First-principles data

compound, symmetry, case, functional, remark, formation energy [eV]
tetragonal CdFe2O4, "I41/amd, no. 141", "neutral O(i), 28-atom supercell, elemental reference states", MS-B86bl, doubtful: it includes the strain energy of another functional's geometry, 1.78